DFT results

Crystal	Method	Remark	Log10 of the desorption rate constant in s⁻¹ (200 °C)	Log10 of the desorption rate constant in s⁻¹ (300 °C)	Log10 of the desorption rate constant in s⁻¹ (400 °C)
CH2CO adsorbed on the Ru (10-15) facet	detailed balance with unit sticking on rev-vdW-DF2	this method missed its lab check on binding energies	-6.6	-2.3	0.7
SiBr2Cl2* on the Si-terminated hexagonal MoSi2(10-11) surface	detailed balance with unit sticking on r2SCAN+rVV10//rev-vdW-DF2	the same calculation in rev-vdW-DF2 missed its lab check on binding energies	12.1	12.9	13.4
MoCl3 adsorbed on the Mo (111) facet	detailed balance with unit sticking on rev-vdW-DF2	this method missed its lab check on binding energies; some starts fell apart, so it may be short-lived	-57.5	-44.3	-35.1
cyclo[CH2CH2CH2CH2CH2CH2CHCH] adsorbed on Ir(111)	detailed balance with unit sticking on optB88-vdW//rev-vdW-DF2	the same calculation in rev-vdW-DF2 missed its lab check on binding energies	0.7	3.7	5.8